KNaTlF5 (C2/c) by r2SCAN shifted to the HSE06 gap → index of refraction at 589 nm for light polarized 5° from the c-axis 1.44, n (E ∥ b, λ = 589 nm) 1.46, RI at 589 nm (almost normal to the bc plane) 1.47
CsAgMnSe2 (I-4m2) by r2SCAN+rVV10 shifted to the HSE06 gap → refractive index at 589 nm (E ⊥ c) 2.63, n (E ∥ c, λ = 589 nm) 2.48
orthorhombic RbBrO4 (Pnma) by r2SCAN shifted to the HSE06 gap → refractive index n_a at 589 nm 1.65, n (E ∥ b, λ = 589 nm) 1.63, n (E ∥ c, λ = 589 nm) 1.64
monoclinic AlSr2SiP (P21/m) by r2SCAN+rVV10 shifted to the HSE06 gap → n (E ∥ b, λ = 589 nm) 3.02, n(589 nm) nearly ⊥ ab 3.38, refractive index at 589 nm for light polarized at 6° to a 3.81
tetragonal PaK2Br2Cl4 (I4/mmm) by r2SCAN+rVV10 shifted to the HSE06 gap → refractive index at 589 nm (E ⊥ c) 1.70, n (E ∥ c, λ = 589 nm) 1.72
triclinic C26H34N4 (P-1) by r2SCAN+rVV10 shifted to the HSE06 gap → index of refraction at 589 nm for light polarized 47° from the c-axis 1.65, refractive index at 589 nm in a direction 21° from the b axis 2.10, refractive index at 589 nm for light polarized at 38° to a 2.22
orthorhombic Zr2AmLaO7 (Imma) by r2SCAN shifted to the HSE06 gap → refractive index n_a at 589 nm 2.06, n (E ∥ b, λ = 589 nm) 2.01, n (E ∥ c, λ = 589 nm) 2.02
trigonal UInCaCl6 (P-31c) by r2SCAN+U shifted to the HSE06 gap → refractive index at 589 nm (E ⊥ c) 1.84, n (E ∥ c, λ = 589 nm) 1.82
Er2H2IBr3 (P3m1) by r2SCAN+rVV10 shifted to the HSE06 gap → refractive index at 589 nm (E ⊥ c) 2.26, n (E ∥ c, λ = 589 nm) 2.18
Fe2Cr(PO4)3 (R-3c) by r2SCAN+U shifted to the HSE06 gap → refractive index at 589 nm (E ⊥ c) 1.87, n (E ∥ c, λ = 589 nm) 1.89
monoclinic Ag2NaICl8 (P2/m) by r2SCAN+rVV10 shifted to the HSE06 gap → n (E ∥ b, λ = 589 nm) 1.32, index of refraction at 589 nm for light polarized 7° from the c-axis 1.68, RI at 589 nm (almost normal to the bc plane) 1.77
monoclinic C9H8N2O2S (P21) by r2SCAN+rVV10 shifted to the HSE06 gap → index of refraction at 589 nm for light polarized 20° from the c-axis 1.82, n (E ∥ b, λ = 589 nm) 1.84, refractive index at 589 nm for light polarized at 19° to a 1.89
orthorhombic UK2OS3 (Immm) by r2SCAN shifted to the HSE06 gap+SOC → refractive index n_a at 589 nm 2.49, n (E ∥ b, λ = 589 nm) 2.11, n (E ∥ c, λ = 589 nm) 2.96
orthorhombic AuLi3Se2 (Ibam) by r2SCAN shifted to the HSE06 gap → refractive index n_a at 589 nm 2.56, n (E ∥ b, λ = 589 nm) 2.52, n (E ∥ c, λ = 589 nm) 2.46
monoclinic SnGe2Se3 (P21/m) by r2SCAN+rVV10 shifted to the HSE06 gap → index of refraction at 589 nm for light polarized 22° from the c-axis 4.56, refractive index at 589 nm for light polarized at 30° to a 5.25, n (E ∥ b, λ = 589 nm) 5.65
tetragonal CdAg2GeTe4 (I-4) by r2SCAN+rVV10 shifted to the HSE06 gap → refractive index at 589 nm (E ⊥ c) 2.79, n (E ∥ c, λ = 589 nm) 2.67
monoclinic MoLaBa2O6 (C2/m) by r2SCAN+U shifted to the HSE06 gap → refractive index at 589 nm for light polarized at 27° to a 2.24, refractive index at 589 nm in a direction 20° from the b axis 2.26, index of refraction at 589 nm for light polarized 54° from the c-axis 2.32
HBr phase III (Cmc21) by r2SCAN+rVV10 shifted to the HSE06 gap → refractive index n_a at 589 nm 1.59, n (E ∥ b, λ = 589 nm) 1.81, n (E ∥ c, λ = 589 nm) 1.81
orthorhombic VMg2LaN4 (Pmn21) by r2SCAN shifted to the HSE06 gap → refractive index n_a at 589 nm 2.63, n (E ∥ b, λ = 589 nm) 2.52, n (E ∥ c, λ = 589 nm) 2.54
KScP2O7 (P21/c) by r2SCAN shifted to the HSE06 gap → refractive index at 589 nm for light polarized at 9° to a 1.58, n (E ∥ b, λ = 589 nm) 1.60, n(589 nm) nearly ⊥ ab 1.61
triclinic AsPS4 (P-1) by r2SCAN+rVV10 shifted to the HSE06 gap → n (E ∥ b, λ = 589 nm) 2.55, n (E ∥ c, λ = 589 nm) 2.56, refractive index n_a at 589 nm 2.79
BaMnSnS4 (Fdd2) by r2SCAN+rVV10 shifted to the HSE06 gap → refractive index n_a at 589 nm 2.32, n (E ∥ b, λ = 589 nm) 2.24, n (E ∥ c, λ = 589 nm) 2.42
triclinic C12H14MgN4O10 (P-1) by r2SCAN+rVV10 shifted to the HSE06 gap → refractive index at 589 nm in a direction 46° from the b axis 1.46, index of refraction at 589 nm for light polarized 36° from the c-axis 1.80, refractive index at 589 nm for light polarized at 42° to a 1.85
triclinic C10H20N2O3 (P1) by r2SCAN+rVV10 shifted to the HSE06 gap → index of refraction at 589 nm for light polarized 15° from the c-axis 1.53, refractive index at 589 nm in a direction 5° from the b axis 1.57, RI at 589 nm (almost normal to the bc plane) 1.62